MgNb₂Ir₃Sb₃ [Cc] was studied in r2SCAN, where its effective mass of holes at 8° to the ab-plane normal equals 0.79 m_e, its hole effective mass mh* at 8° from [100] equals 4.8 m_e and its hole effective mass along [010] equals 7.4 m_e. BaLaNiTe₃ [Cmcm] was studied in r2SCAN+rVV10, where its mh* (∥ a) equals 0.50 m_e, its c-axis hole effective mass equals 0.81 m_e and its hole effective mass along [010] equals 1.9 m_e. Within r2SCAN+U, nickel orthosilicate olivine is found to have a hole effective mass along [010] of 2.9 m_e and a mh* (∥ a) of 28 m_e. Within r2SCAN+rVV10, K₄CaBr₆ [R-3c] is found to have a m* of holes parallel to the (001) plane of 5.6 m_e and a c-axis hole effective mass of 23 m_e. Within r2SCAN+rVV10, C5H12MgN2O9 [P-1] is found to have a mh* (∥ a) of 2.4 m_e and a hole effective mass at 3° from the normal to the ac plane of 33 m_e. Within r2SCAN+rVV10, Ba₆RhAs₂Cl₃ [C2/m] is found to have a hole effective mass along [010] of 5.9 m_e, a mh* (∥ a) of 6.6 m_e and a hole effective mass perpendicular to the ab plane of 16 m_e. BaMnTeO₆ [P312] was studied in r2SCAN+U, where its m* of holes parallel to the (001) plane equals 14 m_e and its c-axis hole effective mass equals 31 m_e. Within r2SCAN+rVV10, C₁₂H₆N₂S₄ [P2₁/c] is found to have a hole mass along an axis tilted 27° from [101] of 1.2 m_e, a hole effective mass along [010] of 1.6 m_e and a hole mass along an axis tilted 17° from [10−1] of 36 m_e.